Calculated properties

r2SCAN+U run on MgCr3(SO4)6 [R3] finished: electric field gradient (EFG) Vzz at magnesium nuclei = -0.32 ×10²¹ V/m², quadrupole asymmetry parameter for magnesium = 0.00, absolute value of the nuclear quadrupole coupling constant of magnesium = 1.53 MHz, max. NQR freq. (Mg) = 0.458 MHz
DFT (r2SCAN) run on Hf4AlSnN2 [P-6m2, no. 187] finished: electric field gradient (EFG) Vzz at nitrogen nuclei = -0.23 ×10²¹ V/m², quadrupole asymmetry parameter for nitrogen = 0.00, absolute value of the nuclear quadrupole coupling constant of nitrogen = 0.114 MHz, max. NQR freq. (N) = 0.086 MHz
DFT (r2SCAN) run on Ti6RuZn5 [Cmmm, no. 65] finished: electric field gradient (EFG) Vzz at ruthenium nuclei = -1.70 ×10²¹ V/m², quadrupole asymmetry parameter for ruthenium = 0.85, absolute value of the nuclear quadrupole coupling constant of ruthenium = 18.9 MHz, max. NQR freq. (Ru) = 5.12 MHz
DFT (r2SCAN) run on TiMn2AlC2 [P63/mmc] finished: electric field gradient (EFG) Vzz at titanium nuclei = 0.78 ×10²¹ V/m², quadrupole asymmetry parameter for titanium = 0.00, absolute value of the nuclear quadrupole coupling constant of titanium = 4.68 MHz, max. NQR freq. (Ti) = 1.00 MHz, electric field gradient (EFG) Vzz at manganese nuclei = -1.70 ×10²¹ V/m², quadrupole asymmetry parameter for manganese = 0.00